First-principles data

α-cristobalite SiO2(101) with 4.9 single silanols per nm², reaction Ta-O-H* + SiH3(NiPr2) → Ta-O-SiH3* + HNiPr2 (next cycle's ligand exchange; following O-H* + TaCl5 → O-TaCl4* + HCl and then O-TaCl4* + H2O → O-TaCl3(OH)* + HCl and then O-TaCl3(OH)* + H2O → O-TaCl2(OH)2* + HCl and then O-TaCl2(OH)2* + H2O → O-TaCl(OH)3* + HCl and then O-TaCl(OH)3* + H2O → O-Ta(OH)4* + HCl; the grafted Ta is bonded to one O and one OH of the surface), 1.63 nm² cell by r²SCAN+rVV10 → newly formed Si–O bond distance in the final state 1.65 angstrom